DFT results

HSE06-D3(BJ)//r2SCAN+rVV10 predicts that the reaction O-[C3H9Si]* + Ru(EtCp)(dmpd) → O-Ru(EtCp)* + [C3H9Si]dmpd (Ru(EtCp)(dmpd) = (2,4-dimethylpentadienyl)(ethylcyclopentadienyl)ruthenium) at a full inhibitor layer of (dimethylamino)trimethylsilane (bound by SiMe3(NMe2) + H* → SiC3H9* + C2H7N; 2.8 per nm²) on a-SiO$_2$ with an OH site density of 4.1 sites/nm² (1.45 nm² surface unit cell) (remark: not checked against measurements; from a constrained structure, not a true saddle; one patch of a glass that a learned potential made; the slab has a lower form) has a transition-state energy (relative to the separated reactants) of 3.60 eV and an activation barrier (from the adsorbed state) of 4.21 eV.

rev-vdW-DF2//r2SCAN+rVV10 gives the reaction O-H* + AlMe2(OiPr) → O-AlMe2* + iPrOH (AlMe2(OiPr) = isopropoxodimethylaluminium) on amorphous Al2O3 with 7.2 OH per nm² (1.11 nm² cell) (remark: r2SCAN+rVV10 missed its lab check on barriers; an unconfirmed saddle; one patch of a glass that a learned potential made; the slab has a lower form) a transition-state energy (relative to the separated reactants) of -2.15 eV.

rev-vdW-DF2//r2SCAN+rVV10 predicts that the reaction N-H* + Ru(EtCp)2 → N-Ru(EtCp)* + EtCpH (Ru(EtCp)2 = bis(ethylcyclopentadienyl)ruthenium) at a full inhibitor layer of hexafluoroacetylacetone (enol) (bound by Hhfac + NH2* → C5HO2F6* + NH3; 1.7 per nm²) on amorphous Si3N4 with 4.3 NH2 and 4.3 NH per nm² (1.16 nm² cell) (remark: not checked against measurements; its edge-sharing tetrahedra may be unusually reactive; one patch of a glass that a learned potential made; the slab has a lower form) has a transition-state energy (relative to the separated reactants) of 2.66 eV, an activation barrier (from the adsorbed state) of 3.23 eV, a shift of the transition-state energy by the inhibitor (inhibited less uninhibited surface, each at its best site) of 1.04 eV, a reaction energy (from the separated reactants to the adsorbed products) of 2.08 eV and a reaction energy (from the separated reactants to the separated products) of 3.38 eV.

rev-vdW-DF2//r2SCAN+rVV10 gives the reaction O-Hf(C5H5)(NMe2)2* + O3 → O-Hf(C5H5)(NMe2)(NMeCH2-OOOH)* (oxidant's insertion; following O-H* + HfCp(NMe2)3 → O-Hf(C5H5)(NMe2)2* + HNMe2; the grafted Hf is bonded to two O of the surface) on hydroxylated monoclinic HfO2(-111), with 2.3 terminal OH and 2.3 bridging OH per nm² (1.31 nm² cell) (remark: not checked against measurements; a barrierless path may exist; a higher saddle may lie on the way; its electronic state is in doubt; one determinant describes ozone poorly) a transition-state energy (relative to the separated reactants) of -0.07 eV and a reverse barrier of 1.83 eV.

rev-vdW-DF2//r2SCAN+rVV10 gives the reaction AlMe2(OiPr) → AlMe(OiPr)* + Me* (AlMe2(OiPr) = isopropoxodimethylaluminium) at a full inhibitor layer of butanethiol (bound by BuSH → C4H9S* + ½ H2; 5.7 per nm²), less one molecule per cell, on bare Ru(0001) surface (1.57 nm² surface unit cell) (remark: not checked against measurements; the top may be a constrained point on the way into the layer) a transition-state energy (relative to the separated reactants) of -0.18 eV.

rev-vdW-DF2//r2SCAN+rVV10 gives the reaction HfCl4 → HfCl3* + Cl* at a full inhibitor layer of dichlorodimethylsilane (bound by SiMe2Cl2 → SiC2H6* + 2 Cl*; 2.0 per nm²) on bare W(110) surface (1.48 nm² surface unit cell) (remark: not checked against measurements; from a constrained structure, not a true saddle; the inhibitors move aside, over an unknown barrier) a transition-state energy (relative to the separated reactants) of -0.69 eV, an activation barrier (from the adsorbed state) of 0.25 eV and a shift of the transition-state energy by the inhibitor (inhibited less uninhibited surface, each at its best site) of 1.93 eV.

rev-vdW-DF2//r2SCAN+rVV10 predicts that the reaction RuO4 → RuO3* + O* at a full inhibitor layer of HCOOH (bound by HCOOH → CHO2* + ½ H2; 5.6 per nm²), less one molecule per cell, on bare TiN(100) (1.78 nm² cell) (remark: not checked against measurements) has a transition-state energy (relative to the separated reactants) of -3.24 eV, an activation barrier (from the adsorbed state) of 0.54 eV, a shift of the transition-state energy by the inhibitor (inhibited less uninhibited surface, each at its best site) of 2.38 eV and a reaction energy (from the separated reactants to the adsorbed products) of -3.33 eV.

rev-vdW-DF2//r2SCAN+rVV10 predicts that the reaction Ru(EtCp)2 → Ru(EtCp)* + EtCp* (Ru(EtCp)2 = bis(ethylcyclopentadienyl)ruthenium) at a full inhibitor layer of 1-hexyne (bound by BuCCH → C6H9* + ½ H2; 6.1 per nm²) on bare Cu(111) (1.48 nm² cell) (remark: not checked against measurements; a structure isn't fully relaxed; a surface atom is drawn up, over an unknown barrier; from a constrained structure, not a true saddle; its electronic state is in doubt) has a transition-state energy (relative to the separated reactants) of 5.53 eV, an activation barrier (from the adsorbed state) of 5.89 eV and a shift of the transition-state energy by the inhibitor (inhibited less uninhibited surface, each at its best site) of 5.42 eV.

optB88-vdW//r2SCAN+rVV10 predicts that the reaction MoO2(acac)2 → MoO(acac)2* + O* (MoO2(acac)2 = bis(acetylacetonato)dioxomolybdenum) at a full inhibitor layer of aniline (bound by aniline → C6H6N* + ½ H2; 2.6 per nm²) on bare Mo(110) surface (1.54 nm² surface unit cell) (remark: not checked against measurements; from a constrained structure, not a true saddle) has a transition-state energy (relative to the separated reactants) of -0.25 eV, an activation barrier (from the adsorbed state) of 1.09 eV and a shift of the transition-state energy by the inhibitor (inhibited less uninhibited surface, each at its best site) of 5.41 eV.

rev-vdW-DF2//r2SCAN+rVV10 predicts that the reaction O-H* + Hf(NMe2)4 → O-Hf(NMe2)3* + HNMe2 (Hf(NMe2)4 = tetrakis(dimethylamido)hafnium) at a full inhibitor layer of trimethoxy(propyl)silane (bound by Si(nPr)(OMe)3 + H* → SiC5H13O2* + CH4O; 2.0 per nm²), less one molecule per cell, on a-TiO$_2$ with an OH site density of 4.1 sites/nm² (1.46 nm² surface unit cell) (remark: not checked against measurements; from a constrained structure, not a true saddle; one patch of a glass that a learned potential made) has a transition-state energy (relative to the separated reactants) of -0.70 eV, an activation barrier (from the adsorbed state) of 0.17 eV and a shift of the transition-state energy by the inhibitor (inhibited less uninhibited surface, each at its best site) of 1.07 eV.